According to rev-vdW-DF2//r²SCAN+rVV10, the etch step (*N)2SiF2 + HF(g) + H2O(g) → (*N)SiF3 + *NH + H2O(g) (HF breaking the Si-N back bond, with H2O as the proton's relay; once the site has reacted with 1 HF) on Si3N4 (amorphous, surface NH2: 4.3 nm⁻², surface NH: 4.3 nm⁻²) (at the Si that starts bonded to F at 1.59, F at 1.61, N at 1.73 and N at 1.75 Å, whose 1.73 Å bond breaks, 1.16 nm² cell) (remark: not checked against measurements; a better way to the gas may need less; its edge-sharing tetrahedra may be unusually reactive; one patch of a glass that a learned potential made; one site of one small amorphous model; the surface is metastable, as it has a lower form) has a desorption energy E_des of the volatile product of 0.54 eV.
According to HSE06 + Boltzmann transport with a constant relaxation time, Ti2GeC MAX phase (P63/mmc) (r2SCAN structure) (remark: the same calculation in r2SCAN missed its lab check on Hall coefficients for a constant mean free path; a component's sign depends on the scattering that is assumed) has an ordinary R_H at 295 K (H ∥ a, low-field limit, negative if electron-like) of -3.42 ×10⁻¹⁰ m³/C, a R_H (ordinary, B → 0, B ∥ c, T = 295 K, negative if electron-like) of -0.939 ×10⁻¹⁰ m³/C and an ordinary Hall coefficient R_0 in the weak-field limit at 295 K, averaged over directions (negative for electron-like carriers) of -2.60 ×10⁻¹⁰ m³/C.
At the LDA level, Zn-Nb co-doped wurtzite GaN with 33.3% Zn and 16.7% Nb on the cation sites (stress-free, one quasi-random Ga24Zn16Nb8N48 cell, single domain) (remark: not checked against measurements) shows an e33 piezoelectric coefficient of 1.72 C/m2, an e31 piezoelectric coefficient of -0.48 C/m2, an e15 piezoelectric coefficient of -0.19 C/m2 and an e31,f piezoelectric coefficient of a substrate-clamped film of -1.25 C/m2.
At the rev-vdW-DF2 level, the reaction AlH3* → AlH2* + H* on Al/Rh-terminated RhAl(110) (remark: this method missed its lab check) shows a forward activation barrier from the adsorbed reactant of 0.03 eV and an E_TS relative to the gas-phase reactant of -3.22 eV.